First-principles data

When the reaction Si2H6 → SiH3* + SiH3* on a-HfO2 with an OH site density of 6.7 sites/nm² (1.19 nm² supercell) is calculated with ωB97M-V//r²SCAN+rVV10 (remark: not checked against measurements; one patch of a glass that a learned potential made; other bonds change too), the energy of the adsorbed products relative to the separated reactants is -0.64 eV. When the reaction MoCl5 → MoCl4* + Cl* at a full inhibitor layer of octylphosphonic acid (bound by OctPO3H2 → PC8H18O3* + ½ H2; 5.9 per nm²) on bare Mo(110) (1.54 nm² cell) is calculated with optB88-vdW//r²SCAN+rVV10 (remark: not checked against measurements; from a constrained structure, not a true saddle), the TS energy relative to separated reactants is 7.40 eV. When tricarbonyl(trimethylenemethane)ruthenium adsorbed on a full inhibitor layer of phenylphosphonic acid (bound by PhPO3H2 + OH* → PC6H6O3* + H2O; 3.4 per nm²) on amorphous SiO2 with 4.1 OH per nm² (1.45 nm² cell) is calculated with r²SCAN+rVV10 (remark: not checked against measurements; one patch of a glass that a learned potential made; the slab has a lower form), the non-dissociative adsorption energy (negative if bound) is -0.58 eV. When tetrakis(dimethylamido)hafnium adsorbed on hydroxylated (0001) surface of hexagonal La2O3 with 10.0 OH groups per nm² (lateral cell area 1.20 nm², under 10 Pa of gas) is calculated with transition-state theory on HSE06-D3(BJ)//r²SCAN+rVV10 (remark: not checked against measurements; includes a rearrangement of the surface; the slab has a lower form; the surface has many forms, and lower ones may exist), the common logarithm of the fraction of sites occupied by the intact molecule at equilibrium at 250 °C, disregarding reactions is -0.3. When tricarbonyl(trimethylenemethane)ruthenium adsorbed on a full inhibitor layer of phenol (bound by phenol → C6H5O* + ½ H2; 5.6 per nm²) on bare TiN(100) surface (lateral cell area 1.78 nm², under 10 Pa of gas) is calculated with transition-state theory on rev-vdW-DF2//r²SCAN+rVV10 (remark: not checked against measurements; with estimated vibrations), the common logarithm of the fraction of sites occupied by the intact molecule at equilibrium at 250 °C, disregarding reactions is -11.0. When the reaction [C6H12BO2]* + Ru(EtCp)2 → EtCp* + [C6H12BO2]Ru(EtCp)* (Ru(EtCp)2 = bis(ethylcyclopentadienyl)ruthenium) at a full inhibitor layer of pinacolborane (bound by HBpin → BC6H12O2* + ½ H2; 2.5 per nm²) on bare Ru(0001) (1.57 nm² cell) is calculated with r²SCAN+rVV10 (remark: not checked against measurements; from a constrained structure, not a true saddle), the TS energy relative to separated reactants is 5.60 eV and the transition-state energy relative to the adsorbed state is 6.25 eV. We ran transition-state theory on optB88-vdW//r²SCAN+rVV10 on bis(ethylcyclopentadienyl)ruthenium adsorbed on a full inhibitor layer of butanethiol (bound by BuSH → C4H9S* + ½ H2; 5.9 per nm²), less one molecule per cell, on clean copper (100) surface (1.01 nm² supercell) (remark: not checked against measurements; crowded by its periodic images; the reference layer relaxed to a lower form; with estimated vibrations) and found that its E_a(molecular desorption, 250 °C) in the Arrhenius rate law is 0.84 eV, its lg(k_des/s⁻¹), molecular desorption, T = 150 °C is 8.2, its lg(k_des/s⁻¹), molecular desorption, T = 250 °C is 10.1 and its lg(k_des/s⁻¹), molecular desorption, T = 350 °C is 11.4. We ran transition-state theory on rev-vdW-DF2//r²SCAN+rVV10 on tricarbonyl(trimethylenemethane)ruthenium adsorbed on a full inhibitor layer of pyridine (bound by pyridine → pyridine*; 1.9 per nm²), less one molecule per cell, on OH-terminated disordered RuO2 layer on Ru(0001) at 3.8 OH/nm², modelling native ruthenium oxide (lateral cell area 1.57 nm², under 10 Pa of gas) (remark: not checked against measurements; its electronic state is in doubt; one patch of a glass that a learned potential made; with estimated vibrations) and found that its common logarithm of the fraction of sites occupied by the intact molecule at equilibrium at 250 °C, disregarding reactions is -5.9.